Compound & Symmetry & Case & measured & Functional & Remark & Result \\
\hline
ordered Sn$_{0.5}$Ge$_{0.5}$Pb$_{2}$ & Cm & under an applied pressure of 4 GPa & - & LDA & - & mean density of states in a window of roughly ±0.2 eV centred on E$_{F}$ 0.189 states/eV per atom \\
Zr-Ni-Al compound Zr$_{5}$Ni$_{4}$Al & P4/m & +1.6% [110] uniaxial strain & - & r²SCAN & - & mean density of states in a window of roughly ±0.2 eV centred on E$_{F}$ 0.615 states/eV per atom; E$_{strain}$ 1.770 meV atom⁻¹; uniaxial tensile stress (negative in compression) 2.235 GPa \\
zirconium disilicide & P6$_{2}$22 & - & - & r²SCAN & - & mean density of states in a window of roughly ±0.2 eV centred on E$_{F}$ 0.387 states/eV per atom \\
Nb-Fe-Ga compound NbFeGa$_{5}$ & P4/mmm & - & - & WC & - & mean density of states in a window of roughly ±0.2 eV centred on E$_{F}$ 0.505 states/eV per atom \\
SrCu & P63/mmc & - & - & PBEsol+SOC & - & mean density of states in a window of roughly ±0.2 eV centred on E$_{F}$ 0.570 states/eV per atom \\
V4C2SnGe & P-6m2 & - & - & LDA & doubtful: the average over energy may be far from the value at the Fermi level itself, and can even change the other way & mean density of states in a window of roughly ±0.2 eV centred on E$_{F}$ 0.699 states/eV per atom \\
Mg-Ta-Cu compound MgTaCu$_{4}$ & F$\bar{4}$3m & - & - & optB88-vdW & - & mean density of states in a window of roughly ±0.2 eV centred on E$_{F}$ 0.737 states/eV per atom \\
MnNi3 & P63/mmc & - & MnNi3 (phase not stated): ordered moment 3.2 μB (for Mn, ordered alloy, approximate, neutron diffraction and magnetization) & r²SCAN & - & mean density of states in a window of roughly ±0.2 eV centred on E$_{F}$ 0.654 states/eV per atom; spin polarization near the Fermi level -50.97 %; largest local magnetic moment (spin contribution) 3.677 μ_B \\
Sr-Ir-Pt-In compound Sr$_{2}$IrPt$_{3}$In$_{4}$ & P$\bar{4}$m2 & in the Sr$_{2}$IrPt$_{3}$Al$_{4}$ lattice & - & r2SCAN+SOC & doubtful & mean density of states in a window of roughly ±0.2 eV centred on E$_{F}$ 0.366 states/eV per atom \\
vanadium boride V$_{3}$B$_{4}$ & Immm & under an applied pressure of 6 GPa & - & LDA (VWN) & - & mean density of states in a window of roughly ±0.2 eV centred on E$_{F}$ 0.405 states/eV per atom \\
Ir-Pt-Cu compound Ir$_{2}$Pt$_{2}$Cu$_{3}$ & C2/m & - & - & GGA-PBEsol & - & mean density of states in a window of roughly ±0.2 eV centred on E$_{F}$ 0.934 states/eV per atom; polycrystalline shear modulus in the Voigt-Reuss-Hill approximation 90.71 GPa; E$_{VRH}$ 242.2 GPa; Poisson's ratio from the Hill-averaged bulk and shear moduli 0.335; isotropic aggregate V$_{P}$ 4.621 km/s; polycrystalline transverse sound velocity 2.302 km/s \\
Ru-Rh-Co compound RuRhCo & Pmm2 & - & - & LDA (VWN) & - & mean density of states in a window of roughly ±0.2 eV centred on E$_{F}$ 1.468 states/eV per atom; spin polarization near the Fermi level -7.54 %; largest local magnetic moment (spin contribution) 1.466 μ_B \\
magnesium mercury telluride MgHg$_{2}$Te$_{3}$ & P$\bar{3}$m1 & in the CdHg$_{2}$Te$_{3}$ lattice & - & GGA-PBEsol & - & mean density of states in a window of roughly ±0.2 eV centred on E$_{F}$ 0.521 states/eV per atom \\
barium digermanide & P6/mmm & - & - & rev-vdW-DF2 & - & mean density of states in a window of roughly ±0.2 eV centred on E$_{F}$ 0.497 states/eV per atom \\
Fe3As & Pm-3n & - & - & LDA & - & mean density of states in a window of roughly ±0.2 eV centred on E$_{F}$ 0.738 states/eV per atom; spin polarization near the Fermi level -34.61 %; largest local magnetic moment (spin contribution) 2.236 μ_B \\
Y-Co-Zn compound Y$_{4}$Co$_{3}$Zn & Pmm2 & - & - & WC & - & mean density of states in a window of roughly ±0.2 eV centred on E$_{F}$ 1.043 states/eV per atom; spin polarization near the Fermi level -23.65 %; largest local magnetic moment (spin contribution) 0.694 μ_B \\